Simulation summary

According to r2SCAN+rVV10, SrPdPtBi2 in P2_1/m has a Fermi-level DOS including spin-orbit effects of 0.44 per eV per atom.